First-principles data

Task: estimate the rev-vdW-DF2 on r2SCAN+rVV10 geometries result for one Kr atom in vitreous LaAlO3 (at one cell's bottleneck, in a ring of 1 Al, 4 La and 5 O atoms, centred 1.32 Å from the nearest atom of the undisturbed glass, closest contact Kr to O 2.73 Å) (remark: not checked against measurements; a learned potential made the glass; bonds of the glass change; a lower path may be missing).
Answer: permeation activation energy E_P (maximum along the most favorable pathway through the glass, measured from the free gas) 4.72 eV

Task: estimate the PBE0-D3(BJ)//ωB97X-D3(BJ) result for the abstraction (EtCp)Rh(CO)2 + OH → Rh(cyclo[C(CH2CH2)CHCHCHCH])(CO)2 + H2O in the gas phase (remark: the same calculation in ωB97M-V missed its lab check on activation energies).
Answer: ΔH‡(298 K) relative to separated reactants on the doublet surface -21.4 kJ mol⁻¹

Task: estimate the DD-r2SCAN + one-dimensional multiphonon theory with HSE06 coupling result for interstitial Fe in monoclinic HfO2 in P21/c (net spin 3 μB at charge +1 and 2 μB at charge 0) (remark: the carrier changes its orbital on the way; one vibration describes it poorly; from an extrapolated curve; near or past the s-wave limit, so it only shows fast capture; such values missed their lab check badly, and real capture can be far faster).
Answer: direct multiphonon electron capture cross-section at 300 K, charge state +1 1.9e-13 cm²

Task: estimate the DFT-r2SCAN result for In2O3 (Ia-3) doped on O sites at an atomic ratio S/(S + O) = 4.17% (1.9×10²¹ cm⁻³) (neutral dopants on a regular lattice, r2SCAN cell of the dopant-free crystal, SOC off) (remark: not checked against measurements).
Answer: E_v(doped) − E_v(undoped) for the lowest sublevel of the split edge -0.148 eV, share of the valence-band-edge spectral weight in the lowest split level 14 %, doping-induced shift of the second-lowest VBM-derived level -0.010 eV, Bloch spectral weight of the second level of the split VBM in order of increasing energy 68 %, change on doping of the energy of the third-lowest level split off the valence band edge 0.410 eV and third-lowest split VB-edge level spectral weight 10 %

Q: What does RPBE//rev-vdW-DF2 give for the reaction Al(CH3)3* → Al(CH3)2* + CH3* on Al/Sc-terminated Al3Sc(111) precovered with 2.5 Me-amd per nm² (2.03 nm² cell, Me-amd: N,N'-dimethylacetamidinate) (remark: the layer rearranges into a higher form than its reference, and a lower one may exist; the barrier may be too high, as the path starts above the reactants' lowest state; the surface itself rearranges; the reactant is unbound in this method, so this means little; the top lies below the separated reactants or products)?
A: The activation energy (E_a) relative to the adsorbed reactant state is 0.36 eV.

Q: What does transition-state theory with Eckart tunneling on PBE0-D3(BJ)//ωB97X-D3(BJ) give for the protonolysis reaction WO2(OH)Cl(g) + H2O(g) → WO2(OH)2(g) + HCl(g) (remark: the same calculation in ωB97M-V missed its lab check on rates)?
A: The decadic logarithm of the reaction rate constant in cm³ per molecule per second at 100 °C in the high-pressure limit is -18.9, the decadic logarithm of the reaction rate constant in cm³ per molecule per second at 200 °C in the high-pressure limit is -17.9, the decadic logarithm of the reaction rate constant in cm³ per molecule per second at 300 °C in the high-pressure limit is -17.1 and the decadic logarithm of the reaction rate constant in cm³ per molecule per second at 400 °C in the high-pressure limit is -16.5.

Task: estimate the DD-PBE0 on HSE06 geometries result for the In_Zn-Cu_Zn associate in wurtzite ZnO in P63mc, No. 186 (charge +1, spin 1/2, about C1 symmetry, nucleus: Zn with 4 O at 1.94 to 2.00 Å, 3.34 Å from the atom with the most spin) (remark: the sign means little, as η is near 1).
Answer: eQV_zz/h (⁶⁷Zn) 7.80 MHz

Q: What does harmonic transition-state theory on r2SCAN+rVV10//rev-vdW-DF2 give for the reaction RuF5* + H* → RuF4* + HF* on Ru/Si-terminated CsCl-type RuSi(110) precovered with 10.3 H per nm² (0.97 nm² cell) (remark: the same calculation in rev-vdW-DF2 missed its lab check on clean surfaces' barriers; the layer rearranges into a higher form than its reference, and a lower one may exist; it may split as it lands; an adsorbed state may be short-lived; the barrier may be far too high, as the path may not begin at the reactant's lowest pose; the surface itself rearranges; a lower path, on which other bonds change too, may exist; may be too fast, as any rise to the separated fragments isn't counted)?
A: The log10 k_fwd (s⁻¹ per site, unit coverages) at 200 °C is -16.4, the log10 k_fwd (s⁻¹ per site, unit coverages) at 300 °C is -11.4 and the log10 k_fwd (s⁻¹ per site, unit coverages) at 400 °C is -8.0.

Task: estimate the harmonic transition-state theory on RPBE//rev-vdW-DF2 result for the dissociation of N(CH3)2* into CH3NCH2* and H* on the Si-terminated Mo3Si(110) surface precovered with 11.8 Si atoms/nm² (lateral cell area: 1.35 nm²) (remark: the surface itself rearranges; the barrier may be too low, as DFT didn't follow the whole path).
Answer: log10 of the forward rate constant in s⁻¹ at 200 °C -3.7, log10 of the forward rate constant in s⁻¹ at 300 °C -0.9, log10 of the forward rate constant in s⁻¹ at 400 °C 1.1 and log10 of the reverse rate coefficient in s⁻¹ per surface site at 300 °C, for unit coverages of the reacting species 2.6

Q: What does HSE06-D3(BJ) on r2SCAN+rVV10 geometries give for a bilayer of α-In2Se3-type In2S3 (fourfold side down) on α-In2Se3-type In2S3 (fourfold side up) midway between AcBbA BcCaB and AcBbA CaAbC stacking (at +2% biaxial strain, sites lettered from the bottom, anions in capitals) (remark: not checked against measurements; a layer's own planes slip at some shifts, so it may keep its form only by symmetry; sensitive to the layer spacing, which this method didn't relax)?
A: The stacking energy relative to AcBbA BcCaB is 32.55 meV per unit cell.

Task: estimate the DFT-r2SCAN result for the H_i-O_Se associate in 2H-WSe2 (C_3v-symmetric center with charge +1, 2H host at measured lattice parameters).
Answer: O-H bond distance at the defect site 0.972 Å and total spin moment m_spin 0 Bohr magnetons

Q: What does PBEsol on r2SCAN+rVV10 geometries give for a vacuum-separated Hf0.5Zr0.5O2 (111) slab containing 6 cation layers and constructed from the monoclinic structure (space group P21/c) (Hf and Zr in alternate planes, bare, doped with 1 Si for Hf per 49 Å² cell, dopants in the second cation layer) (remark: the same calculation in r2SCAN+rVV10 missed its lab check)?
A: The silicon segregation energy ΔE_seg (zero at the film center, negative = more stable) is -0.555 eV per Si.

Task: estimate the DFT-r2SCAN result for the Va_Mo-Re_Mo associate in 2H-MoS2 in P63/mmc, No. 194 (2H structure, lattice parameters fixed at measured values, net charge -1).
Answer: mean Bader charge on 2 S atoms at 1.3 Å from the defect centre -0.19 e, mean Bader charge on 2 S atoms at 2.8 Å from the defect centre -0.58 e, net Bader charge of one molybdenum atom located 2.9 Å from the centre of the defect 1.21 e, mean Bader charge on 2 S atoms at 3.0 Å from the defect centre -0.59 e, mean Bader charge on 2 S atoms at 3.6 Å from the defect centre -0.59 e and mean Bader charge on 2 S atoms at 3.8 Å from the defect centre -0.58 e

Task: estimate the DD-PBE0 on HSE06 geometries result for Zr on Si's site next to interstitial F in α-quartz SiO2 in P3221 (charge 0, spin 1/2, about C1 symmetry, nucleus: O with 2 Si at 1.61 Å, 2.42 Å from the atom with the most spin).
Answer: isotropic hyperfine interaction with the oxygen-17 nucleus -7.86 MHz, ¹⁷O dipolar hyperfine coupling T (A∥ = a_iso + 2T) -6.65 MHz, ¹⁷O nuclear quadrupole coupling e²Qq/h -4.59 MHz and atomic spin population (Voronoi partitioning) 0.032 electrons

Task: estimate the rev-vdW-DF2 result for WCl on the Si-terminated tetragonal WSi2(112) surface at an initial I coverage of 4.8 atoms/nm² (lateral cell area: 1.24 nm²) (remark: this method missed its lab check on clean surfaces).
Answer: formation energy referenced to solid W and gas-phase HCl and H2 -0.32 eV and change in adsorbate binding energy from the clean surface (positive = weakened, negative = strengthened) 0.73 eV

Q: What does rev-vdW-DF2 give for AlH3I* → AlH3* + I* on η2-CuAl(001) (Al/Cu-terminated, axis convention b < c < a) (remark: this method missed its lab check)?
A: The activation energy (E_a) relative to the adsorbed reactant state is 0.41 eV.

Q: What does r2SCAN+rVV10 give for the band of the symmetric N-C stretch of CH3 bonded to N (one mode per cell) at the reacting site after the step Ge-H* + SiMe3(NMe2) → Ge-NMe2* + SiHMe3 on (2×1)-reconstructed Ge(100) surface with each dimer atom capped by a single H (A_cell = 1.3 nm²) (remark: the product may have lower forms)?
A: The average interatomic distance in the bonds that stretch is 1.453 Å, the bond-projected interatomic force constant in Cartesian coordinates is 20.1 eV/Å² and the weight of the assigned motion in the band is 80 %.

Q: What does PBEsol on r2SCAN+rVV10 geometries give for a shorted capacitor of wurtzite AlN (0001) between Pt(111) electrodes (8 cation planes thick, fcc Pt strained to fit the film, abrupt single-domain model, with 1/3 H added for each outermost cation at its top interface, polarized away from the top interface) (remark: not checked against measurements; an electrode reconstructed; an electrode reconstructed in the reference capacitor)?
A: The ΔΦ_Bn (top interface, vs. stoichiometric interface) is -0.10 eV.

Task: estimate the HSE06 on r2SCAN+rVV10 geometries result for polar orthorhombic Hf0.25Zr0.75O2 (space group 29) with cation-site Ca at 3.12% and compensating O vacancies on 1.56% of the O sublattice (zero stress, one Zr24Hf7CaO63 special quasirandom structure (SQS)) (remark: not checked against measurements).
Answer: calculated energy band gap (counting any defect levels) 5.04 eV

Task: estimate the ωB97X-D3(BJ) result for gaseous Ni(CH2CHCH2)(CH3S).
Answer: dipole moment μ 3.42 D

Task: estimate the r2SCAN ΔSCF on r2SCAN+rVV10 geometries result for a Zr atom (in C6H18N3Zr; bonded to 3 N, and to 4 O of the surface) of the adsorbed product of the step O-H* + Zr(NMe2)4 → O-Zr(NMe2)3* + HNMe2 on hydroxylated (010) surface of β-Ga2O3 with OH densities of 5.8 nm⁻² (terminal) and 5.8 nm⁻² (bridging) (θ = 0.73 nm⁻²) (remark: not checked against measurements; the product may have lower forms; less sure for a transition metal in a compound).
Answer: Zr 3d5/2 binding energy shift referenced to Zr bonded to 4 N in gas-phase tetrakis(dimethylamido)zirconium 0.44 eV, initial-state part of the Zr 3d5/2 shift (relative to Zr bonded to 4 N in gaseous Zr(NMe2)4) 1.23 eV and final-state (screening) part of the Zr 3d5/2 shift (relative to Zr bonded to 4 N in gaseous Zr(NMe2)4) -0.79 eV

Task: estimate the G0W0@ωB97X-D3(BJ)//ωB97X-D3(BJ) result for gaseous ZrCl(NMe2)2 (name: chlorobis(dimethylamido)zirconium) (remark: not checked against measurements).
Answer: binding energy of occupied level 19 counted down from the HOMO, degenerate levels counted once 27.3 eV, binding energy of occupied level 20 counted down from the HOMO, degenerate levels counted once 35.8 eV and binding energy of occupied level 21 counted down from the HOMO, degenerate levels counted once 36.3 eV

Q: What does DD-PBE0 on HSE06 geometries give for S on C's site next to a vacancy of Si in 4H-SiC in P63mc (4H polytype, charge +1, spin 3/2, on the hexagonal site of Si and the quasi-cubic site of C, about Cs symmetry, nucleus: Si with 4 C at 1.84 to 1.89 Å, 1.84 Å from the atom with the most spin) (remark: a state with opposed spins is lower; the ground state is unsure; the isotropic part lacks core polarization)?
A: The Fermi-contact hyperfine coupling a for silicon-29 is 10.3 MHz and the silicon-29 dipolar hyperfine coupling constant (A∥ − A_iso)/2 is 0.23 MHz.

Task: estimate the DD-PBE0 on HSE06 geometries result for the Hg_Si defect in zinc-blende Si0.5Ge0.5 (an ordered alloy, charge -1, spin 1/2, about Cs symmetry, nucleus: Ge with 3 Si at 2.36 to 2.39 Å and 1 Hg at 2.51 Å, 4.1 Å from the atom with the most spin, mean of 2 alike) (remark: sensitive to the k-mesh).
Answer: atomic spin population (Voronoi partitioning) 0.036 electrons

Task: estimate the HSE06 on r2SCAN geometries result for α-Ga2O3 (R-3c) containing 2.6×10²¹ cm⁻³ substitutional Sb on Ga sites (6.25% site fraction) (neutral dopants on a regular lattice, r2SCAN cell of the dopant-free crystal, SOC off) (remark: not checked against measurements; the conduction band edge is ill-defined).
Answer: shift of the lowest split CBM level upon doping -2.124 eV, spectral weight of the lowest level of the split conduction band edge 38 %, shift of the second-lowest split CBM level upon doping 0.699 eV and unfolding weight of the second CBM sublevel in order of increasing energy 60 %

Q: What does DFT-r2SCAN give for interstitial P in TiAl3 in I4/mmm (most stable site, P next to 5 Al and 4 Ti, host Al displaced off the lattice sites, P taken from PH3 with release of H2) (remark: not checked against measurements)?
A: The solution energy E_sol excluding zero-point energy is 1.44 eV and the solution energy E_sol including zero-point energy is 1.26 eV.

Task: estimate the DFT-PBEsol result for the band of the Si-N stretch of NH2 bonded to Hf and Si (mixed with the Si-N stretch of NH bonded to Hf and Si; symmetric Si-N stretch of N bonded to Hf and two Si; the higher in wavenumber of 2 such; 2 modes per cell) at the reacting site after the step N-H* + N-HfCl3* → (N)2HfCl2* + HCl (earlier: HfCl4 binds at N-H and loses Cl as HCl) on (0001) surface of β-Si3N4 bearing 6.0 NH2 and 6.0 NH per square nanometer (A_cell = 1.5 nm²) (remark: not checked against measurements; another conformer than in r2SCAN+rVV10; the product may have lower forms).
Answer: infrared intensity per cell for polarization perpendicular to the surface 38 km/mol

Q: What does rev-vdW-DF2 give for the transition state for Si diffusion into Al/Ru-terminated RuAl(110) (Si at 1.3 atoms/nm², between the most stable on-surface site and the most stable site in the 2.15–4.3 Å subsurface region) (remark: the saddle leads to a state with a displaced host atom)?
A: The vertical offset of Si above the highest atoms of the clean substrate is -3.88 Å, the shortest Si–Ru distance is 2.15 Å, the shortest Si–Al distance is 2.16 Å and the Si Bader charge is 0.13 e.

Task: estimate the r2SCAN on HSE06 geometries result for a substitutional vanadium impurity at the Si site in sinoite (Si2N2O) (charge -2, spin 3/2, about C1 symmetry, nucleus: Si with 1 O at 1.64 Å and 3 N at 1.65 to 1.76 Å, 3.28 Å from the atom with the most spin) (remark: the isotropic part lacks core polarization).
Answer: Fermi-contact hyperfine coupling a for silicon-29 -18.0 MHz and silicon-29 dipolar hyperfine coupling constant (A∥ − A_iso)/2 -0.67 MHz

Q: What does r2SCAN+rVV10 give for the band of the antisymmetric Si-Cl stretch of Cl bonded to Si (2 modes per cell) at the reacting site after the step O-Si(SiCl3)Cl2* + H2O → O-Si(SiCl3)Cl(OH)* + HCl (earlier: Si2Cl6 binds at O-H and loses Cl as HCl; SiCl3 = trichlorosilyl) on amorphous InGaZnO4 with 6.9 OH/nm² (A_cell = 1.2 nm²) (remark: not checked against measurements; one small patch, and a learned potential made the glass; the product may have lower forms)?
A: The infrared intensity per cell for polarization perpendicular to the surface is 49 km/mol.

Task: estimate the HSE06 on r2SCAN geometries result for a Zn atom (bonded to 5 O; 3.56 Å from the defect) at interstitial H (charge -1; as H on metal; nearest metals Zn at 1.7 Å, Zn at 1.7 Å, Ga at 2.6 Å, Ga at 3.0 Å and Zn at 3.6 Å) in amorphous In-Ga-Zn oxide (In:Ga:Zn = 1:3:2) (remark: such values missed their lab check; a learned potential made the glass; usually not the lowest form at this charge).
Answer: electric quadrupole interaction constant C_Q(⁶⁷Zn) -20.0 MHz

Q: What does rev-vdW-DF2 give for the band of the antisymmetric C-H stretch of CH2 bonded to C and Ir (one mode per cell) at the reacting site after the step ZnEt* → Zn* + Et* (earlier: ZnEt2 dissociates at its bond to Et) on pristine Ir(111) (A_cell = 1.0 nm²) (remark: such values missed their lab check in r2SCAN+rVV10; the product may have lower forms)?
A: The ν̃_harm is 2973 cm⁻¹.